formula  symmetry  system  functional  near-Fermi-level density of states (DOS, window half-width ≈ 0.2 eV) [states/eV per atom]
(100)-oriented WMoN surface  I-4m2  8.5 Å slab  PBEsol  0.550